{"formula": "clean GaAs(110)", "case": "surface As atom (bonded to 3 Ga, and to B of the adsorbate; 0.3 Å below the adsorbate-free surface's top heavy atom) beside intact adsorbed BCl3, areal coverage of 0.74 per square nanometer", "xc": "r2SCAN ΔSCF on r2SCAN+rVV10 geometries", "remark": "its lab check passed, but had no case like this; its calibration, in a metal, may not carry over", "EB(As 3d5/2) (adsorbate-free surface E_vac = 0, calibrated to one experimental line) [eV]": 46.17}